Calculated properties

We ran DFT-r2SCAN on the Σ31 (651)[-111] symmetric tilt grain boundary in bcc Fe (remark: r2SCAN probably overstates its magnetism; may depend on the cell's size) and found that its minimum Fe-Fe separation is 2.29 Å.